Computed values

## the aqueous oxidation of the Si-Si bond of SiH2(OH)-SiH2F (a cluster model of silicon) by peracetic acid, 3 further explicit waters, etchant at 1 mol/L, multistep oxidation
ωB97M-V/SMD//B3LYP-D4 results
remark: this method missed its lab check
Gibbs energy of the reactant complex relative to the separated reactants (25 °C): 12.5 kJ/mol
Gibbs energy of the intermediate relative to the separated reactants (with the bond whole, 25 °C): 32.4 kJ/mol
Gibbs energy of the second transition state relative to the separated reactants (Si-O forms, Si-Si breaks and O-O breaks, 25 °C): 64.2 kJ/mol
Gibbs energy of the product complex relative to the separated reactants (25 °C): -560.1 kJ/mol